Computed values

Crystal	System	Theory	Remark	Segregation energy at the preferred site with respect to the substitutional position in bulk Cu (negative = exothermic) [eV]
fcc Cu Σ9 (221)[1-10] symmetrical tilt grain boundary with Mg impurity	one solute atom per 0.77 nm²	RPBE	the same calculation in r2SCAN missed its lab check	-0.27